* GaRu₆Ge in No. 187: rev-vdW-DF2 heat of formation 0.14 eV per atom
* MnLiPO₄ in No. 63, neutral O vacancy (3-fold site), 28 atoms per supercell, pure elements as reference: DFT (r2SCAN) (remark: not the ground state) defect formation energy 4.92 eV
* InBi3Te4 in I4/mmm, neutral Te vacancy (next to 4 Bi and 2 In), 40-atom cell, from the pure elements: DFT (PBEsol) defect formation energy 0.56 eV
* Au₂Nb₃, (110) thin film, ca. 10 Å thick, outermost niobium exchanged for tantalum: DFT (PBEsol) electron work function 4.85 eV
* CdCu₂GeSSe₃ in No. 8, (010)-oriented surface, 8.0 Å thick layer: DFT (r2SCAN) E_vac − E_CBM 4.24 eV
* IrTa₈ in No. 139: DFT (PBEsol) DOS within ~0.4 eV of EF 0.894 states/eV per atom
* TiAlV2C4 in P-1, neutral V vacancy, 32-atom cell, from the pure elements: DFT (LDA) (remark: doubtful: it includes the strain energy of another functional's geometry) defect formation energy 7.36 eV
* AgAu₅, (101̄0) thin film, ~9 Å thick ({11-20} of the parent hexagonal lattice), outermost Au replaced by Cu: optPBE-vdW (remark: doubtful) DOS within ~0.2 eV of EF 0.247 states/eV per atom
* Al₃AuNi₄ in No. 123, neutral antisite Ni on the Al sublattice (site 3 of 3), 32-atom simulation cell: DFT (r2SCAN) average outward relaxation of the first-neighbor shell around the defect 0.027 Å, displacement d_max of the most displaced host atom 0.068 Å
* AlCoHf in No. 189, (101̄0)-oriented surface, 17.7 Å thick layer: DFT (r2SCAN) nearest-neighbor distance averaged over all atoms 2.512 Å, extent of the slab's atomic coordinates along the surface normal 16.21 Å, shortest interatomic contact 2.395 Å
* SnLu₂Te in No. 122: hybrid DFT (HSE06) D_calc 6.159 g/cc, nearest-neighbor distance averaged over all atoms 2.940 Å, a 6.725 Å, unit cell dimension c 14.22 Å, average nearest-neighbor distance around Sn (CN = 4) 2.910 Å
* Nb2V3Al in P63/mmc: DFT (PBEsol) heat of formation -0.14 eV per atom